Calculated properties

KGaF3 (space group P-1, No. 2) | DFT (r2SCAN) | frequency of the highest optical mode at Γ in the computed cell: 592.4 1/cm